| Compound | Space group | Theory | Formation enthalpy [eV per atom] |
|---|---|---|---|
| Cl7 Tl1 Yb1 Zn1 | #8 | r²SCAN | -1.54 |